Calculated properties

CH2CCHNCH2 adsorbed on Al/Cu-terminated θ-CuAl2(101) by rev-vdW-DF2 (remark: this method missed its lab check) -> surface binding energy of the adsorbate, Eb (negative if bound) -2.70 eV, formation energy referenced to gas-phase CH₄, NH₃ and H₂ 4.84 eV
B diffusion along the Σ13 (431)[-111] symmetric tilt grain boundary in bcc W by RPBE (remark: the same calculation in r2SCAN missed its lab check) -> segregation energy, E_seg, with respect to the most stable bulk site in W (negative for attraction) -2.99 eV
ZnO (P63mc) with S on 1.39% of the O sites (5.9×10²⁰ cm⁻³), periodic array of neutral dopants, at the undoped r2SCAN lattice, no spin-orbit coupling by LAK on r2SCAN geometries (remark: not checked against measurements) -> calculated band gap of the pristine host 1.463 eV, calculated HOMO–LUMO gap of the doped supercell over the sampled k-points 1.482 eV
gas-phase dissociation Mo(C4H6)(CO)2 → Mo(CO)2 + 1,3-C4H6, ligand: butadiene by CCSD(T)//ωB97X-D3(BJ) (remark: not checked against measurements; a ground state's spin is unsure) -> BDE(0 K) 3.14 eV
rutile magnesium fluoride (space group P4₂/mnm, #136), substitutional bismuth impurity at the magnesium site by DD-RSH-CAM (remark: the carriers may be the host's own; a charge may not be stable) -> upper limit of the stable charge-state range 3 e
wurtzite CdSe (P63mc) with In on 2.78% of the Cd sites (4.9×10²⁰ cm⁻³), periodic array of neutral dopants, at the undoped r2SCAN+rVV10 lattice, no spin-orbit coupling by r2SCAN meta-GGA (remark: not checked against measurements) -> Fermi level position above the conduction band edge of the undoped host in the rigid-band approximation (RBA) at the same electron count 1.096 eV, D(EF) for rigid bands of the pure host at matched electron density 1.1e+21 per eV per cm³
cubic yttrium oxide (space group Ia-3, #206), substitutional aluminum impurity at the yttrium site complexed with a substitutional germanium impurity at the yttrium site, defect charge -1, 6-fold Y site (Y–O 2.25–2.33 Å) and 6-fold Y site (Y–O 2.28 Å) by r2SCAN meta-GGA (remark: such values missed their lab check) -> initial-state O 1s BE shift vs. pristine bulk (one atom at 1.6 Å from the defect center, lower-valued of 2 distinct environments there) -0.81 eV, O 1s BE shift vs. defect-free bulk in the initial-state approximation (single atom 1.6 Å from the defect centre, higher-valued of 2 environments at this distance) -0.12 eV, O 1s EB(defective) − EB(pristine) in the initial-state picture for an atom 2.5 Å from the defect centre 0.01 eV, O 1s EB(defective) − EB(pristine) in the initial-state picture for an atom 2.8 Å from the defect centre -0.05 eV, O 1s EB(defective) − EB(pristine) in the initial-state picture for an atom 3.0 Å from the defect centre 0.06 eV, O 1s EB(defective) − EB(pristine) in the initial-state picture for an atom 3.2 Å from the defect centre -0.89 eV
wurtzite zinc oxide, substitutional aluminum impurity at the zinc site complexed with a substitutional copper impurity at the zinc site, charge +1, spin 1/2, about Cs symmetry, nucleus: O with 1 Cu at 1.93 Å and 3 Zn at 1.97 to 1.99 Å, 1.93 Å from the atom with the most spin, mean of 2 alike by DD-PBE0 on HSE06 geometries -> isotropic hyperfine parameter a for ¹⁷O -14.7 MHz, A_dip(¹⁷O) (A∥ = A_iso + 2A_dip) -10.0 MHz, e²qQ/h for ¹⁷O -0.91 MHz, N↑ − N↓ in the atom's Voronoi cell 0.054 electrons
polar orthorhombic (Pca21) ZrO₂ with Mg on 6.25% of the cation sites and compensating vacancies on 3.12% of the O sites, (111)-oriented film at 0% epitaxial strain, biaxial, one Zr₃₀Mg₂O₆₂ special quasirandom structure, uniform switching in which polar layers become spacers and vice versa by HSE06 on r2SCAN+rVV10 geometries (remark: not checked against measurements) -> polarisation switching barrier 29.9 meV per formula unit
the gas-phase ligand exchange CoCl2 + Si2H6 → CoHCl + SiH3SiH2Cl by ωB97X-D3(BJ) -> molar reaction entropy ΔrS at T = 298 K and p = 1 bar 20.8 J/(mol K), ΔZPE_rxn -3.3 kJ mol⁻¹
gaseous Mg(NH2), name: amidomagnesium by binary-encounter-Bethe (BEB) theory on G0W0 levels//ωB97X-D3(BJ) (remark: not checked against measurements) -> Maxwell-averaged electron ionisation rate coefficient ⟨σv⟩ at Te = 2 eV 9.9e-16 m³/s, Maxwell-averaged electron ionisation rate coefficient ⟨σv⟩ at Te = 3 eV 4.8e-15 m³/s, Maxwell-averaged electron ionisation rate coefficient ⟨σv⟩ at Te = 5 eV 2e-14 m³/s, Maxwell-averaged electron ionisation rate coefficient ⟨σv⟩ at Te = 10 eV 7e-14 m³/s
clean (111) surface of copper, surface Cu atom (bonded to 9 Cu, and to Cl of the adsorbate; level with the adsorbate-free surface's top heavy atom; one of 4 alike) beside intact adsorbed WCl5, surface coverage 1.14 nm⁻² by RPBE ΔSCF on r2SCAN+rVV10 geometries (remark: its lab check passed, but had no case like this; may be in another magnetic state) -> EB(Cu 2p3/2) (EF = 0, calibrated to one experimental line) 932.22 eV, ΔEB(Cu 2p3/2) relative to the substrate line -0.59 eV